Computed values

We ran rev-vdW-DF2 on the elementary step H₂O* + O* → 2OH* on HfN(100) with mixed Hf/N termination (remark: not checked against measurements) and found that its reaction energy E_rxn, non-interacting separate adsorbates is -1.52 eV. When Al(C₂H₅)(CH₃)(ads) → Al(CH₃)(ads) + C₂H₅(ads) on Al-terminated ZrAl3-type ZrAl₃(110) is calculated with optB88-vdW//rev-vdW-DF2 (remark: this method puts whole depositions too far uphill), the reaction energy E_rxn, non-interacting separate adsorbates is -0.17 eV. When the dissociation of adsorbed SiCl₂F₂ into adsorbed SiCl₂F and F on Ni/Si-terminated NiSi(010) (b < a < c setting) is calculated with r2SCAN+rVV10//rev-vdW-DF2 (remark: not checked against measurements), the reaction energy E_rxn, non-interacting separate adsorbates is -1.13 eV. When the reaction Ti(N(CH3)2)2(Cp)* → Ti(N(CH3)2)2* + (Cp)* on Si/Ti-terminated C54-TiSi2(131) (axes a < b < c) is calculated with rev-vdW-DF2 (remark: this method puts whole depositions too far uphill), the reaction energy E_rxn, non-interacting separate adsorbates is -0.74 eV.